Formula & Symmetry & System & Theory & Proportion of states on the magnetic ions at the poorer edge of the DMFT band gap, defined as 0 if the gap is absent or set by a broad band [%] \\
\hline
Ba3Ru2O7 & I4/mmm & double counting: following, kelvin: 600 & r2SCAN+DMFT at 600 K & 0.00 \\
Ga2V4O9 & P-3c1 & double counting: following, kelvin: 600 & r2SCAN+DMFT at 600 K & 88 \\
V3MoO6 & R3 & double counting: fixed, kelvin: 600 & r2SCAN+DMFT at 600 K with a fixed double counting & 0.00 \\
cubic MoBaO3 & - & double counting: following, kelvin: 600 & r2SCAN+DMFT at 600 K & 0.00 \\
Mn3V2O8 & Cmce & double counting: following, kelvin: 600 & r2SCAN+DMFT at 600 K & 2 \\
Nb4KO5F & P4/mmm, No. 123 & double counting: following, kelvin: 600 & r2SCAN+DMFT at 600 K & 0.00 \\
delafossite CuFeO2 & R-3m & double counting: following, kelvin: 600 & PBEsol+DMFT at 600 K & 5 \\
Y2MnFeO6 & P21/c & double counting: following, kelvin: 600 & PBEsol+DMFT at 600 K & 48 \\
FeCuBi2O6 & R3, No. 146 & double counting: fixed, kelvin: 600 & PBEsol+DMFT at 600 K with a fixed double counting & 0.00 \\
MnCuSr3O6 & C2/c, No. 15 & double counting: following, kelvin: 600 & PBEsol+DMFT at 600 K & 26 \\
Cr2FeS4 & C2/m, No. 12 & double counting: following, kelvin: 600 & r2SCAN+DMFT at 600 K & 16 \\
cubic SrVO3 & Pm-3m & double counting: following, kelvin: 600 & r2SCAN+DMFT at 600 K & 0.00 \\
IrMnSi & Pnma, No. 62 & double counting: fixed, kelvin: 600 & r2SCAN+DMFT at 600 K with a fixed double counting & 0.00 \\